Simulation summary

Formula  Case  Functional  Remark  ¹⁷O quadrupolar coupling constant C_Q [MHz]
a-InGaZnO4 at a low density of 4.75 g/cm³  O atom (bonded to 1 In, 1 Ga and 2 Zn; to 1 In, 1 Ga and 1 Zn without the defect; 3.55 Å from the defect) at interstitial H (charge -1; as H on metal; nearest metals In at 1.8 Å, Ga at 2.8 Å, In at 3.1 Å, In at 3.1 Å and Zn at 3.2 Å)  HSE06 on r²SCAN geometries  such values missed their lab check; a learned potential made the glass; usually not the lowest form at this charge; the sign means little, as η is near 1  3.24